Calculated properties

When Al/Ni-terminated NiAl(110) with one Ni atom 0.2 Å below the surface replaced by Ti is calculated with RPBE on rescaled rev-vdW-DF2 geometries (remark: the same calculation in rev-vdW-DF2 missed its lab check on pure metals), the substitution energy (Ti taken from solid Ti, Ni returned to ferromagnetic solid Ni) is 1.02 eV and the segregation energy (from the like site 4.2 Å deep, negative if this site is favored) is -0.52 eV. We ran scalar-relativistic CCSD(T) on the cesium–platinum neutral-atom pair in isolation (lowest potential curve found, separated-atom asymptote set to zero) (remark: not checked against measurements; lacks spin-orbit coupling, which matters here) and found that its interaction energy (2 Å apart) is 0.482 eV, its interaction energy (2.2 Å apart) is -1.715 eV and its interaction energy (2.4 Å apart) is -2.369 eV. We ran PBEsol on Al segregated to the coincidence interface between Cu(111) and Ti(0001) (A = 0.66 nm² per solute, coincidence lattice of 4:3 surface meshes, azimuthal rotation 30°, Ti strained by -0.6% and -0.6%) (remark: the same calculation in r2SCAN missed its lab check; an idealized interface, with no sites tried inside the Ti; the conductor would break within itself first) and found that its Rice-Wang change in the work of separation per solute atom (negative if embrittling) (solute on the Ti fracture surface) is 0.75 eV. When the gas-phase reaction SiMe3Cl + HF → SiMe3F + HCl is calculated with CCSD(T)//PBE0-D3(BJ) (remark: not checked against measurements; the barrier from the reactants' complex may be much higher), the activation enthalpy at 298 K (one step, from separated reactants) is 119.2 kJ/mol. We ran LAK on r2SCAN geometries on an O atom (neighbours Ga at 1.89 Å (which has 4 O), Zn at 1.95 Å (4 O), Ga at 1.95 Å (5 O); 2.87 Å from the defect) at an O vacancy (charge +2; the missing O was bonded to 1 In, 1 Ga and 2 Zn; nearest metals Zn at 2.6 Å, Zn at 2.9 Å, Ga at 3.1 Å, In at 3.1 Å and In at 3.4 Å) in a-InGaZnO (In:Ga:Zn = 3:1:2) (remark: such values missed their lab check; a learned potential made the glass; includes a lasting rearrangement of the glass) and found that its quadrupole coupling C_Q of ¹⁷O is 5.76 MHz and its field-gradient asymmetry η is 0.43. When the reaction Si(nPr)(OMe)3 → Si(nPr)(OMe)2* + OMe* (Si(nPr)(OMe)3 = trimethoxy(propyl)silane) on bare C54-TiSi2(001) (1.57 nm² cell) is calculated with RPBE//r2SCAN+rVV10 (remark: r2SCAN+rVV10 missed its lab check on barriers; the slab has a lower form), the transition-state energy (relative to the separated reactants) is 0.09 eV. We ran transition-state theory on r2SCAN+rVV10 (no better than guessing on published processes) on the initial uptake of HfCl4 after the inhibitor tris(dimethylamino)(methyl)silane (100 Pa; a full layer wherever it stays) on bare Cu(111) versus amorphous SiO2 with 4.1 OH per nm² (precursor at 10 Pa) (remark: this method missed its lab check on sticking probabilities; first steps on ideal surfaces, not a film's selectivity; one patch of a glass that a learned potential made; the limits are for a further step that takes 1 s or no time; the slab has a lower form; this approach missed its lab check on selectivity; uptake on SiO2 may be too high) and found that its lower limit of log10 of the uptake rate on Cu(111) over that on SiO2 (150 °C) is 0.9, its lower limit of log10 of the uptake rate on Cu(111) over that on SiO2 (250 °C) is -1.7, its lower limit of log10 of the uptake rate on Cu(111) over that on SiO2 (350 °C) is -3.4, its upper limit of log10 of the uptake rate on Cu(111) over that on SiO2 (150 °C) is 3.9, its upper limit of log10 of the uptake rate on Cu(111) over that on SiO2 (250 °C) is 3.8 and its upper limit of log10 of the uptake rate on Cu(111) over that on SiO2 (350 °C) is 3.7. We ran scalar-relativistic ωB97M-V on the rhodium–antimony neutral-atom pair in isolation (lowest-energy state found, zero impact parameter, as a function of c.m. collision energy) (remark: not checked against measurements) and found that its distance of closest approach (at 1 eV) is 1.918 Å, its distance of closest approach (at 3 eV) is 1.839 Å, its distance of closest approach (at 10 eV) is 1.680 Å, its distance of closest approach (at 30 eV) is 1.480 Å, its distance of closest approach (at 100 eV) is 1.219 Å and its distance of closest approach (at 300 eV) is 0.965 Å.